unsupported 8-cation-layer HfO2 (112) slab cleaved from the tetragonal P42/nmc phase, hkl in the 3.6 × 3.6 × 5.2 Å cell setting, 2 H2O/36 Å² adsorbed on each face
functional: r2SCAN on r2SCAN+rVV10 geometries
remark: not checked against measurements; it may have no barrier to the lower form; only metastable
excess energy over the bulk monoclinic (P21/c) polymorph and free H2O molecules at 0 K: 163.7 meV per cation

unsupported 8-cation-layer ZrO2 (210) slab cleaved from the antipolar Pbca phase, hkl in the 10.1 × 5.3 × 5.1 Å cell setting, 3 H2O/74 Å² adsorbed on each face
functional: PBEsol on r2SCAN+rVV10 geometries
remark: not checked against measurements
excess energy over the bulk monoclinic (P21/c) polymorph and free H2O molecules at 0 K: 167.4 meV per cation
polymorph energy of the bulk from which the slab was cut, measured from the monoclinic (P21/c) bulk: 41.0 meV per cation

unsupported 8-cation-layer Hf0.5Zr0.5O2 (001) slab cleaved from the tetragonal P42/nmc phase, indexing cell: 3.6 × 3.6 × 5.2 Å, cation order: alternating Hf/Zr planes, H2O coverage: 2 per 26 Å² cell on each face
functional: PBEsol on r2SCAN+rVV10 geometries
remark: not checked against measurements; it may have no barrier to the lower form; only metastable
excess energy over the bulk monoclinic (P21/c) polymorph and free H2O molecules at 0 K: 82.9 meV per cation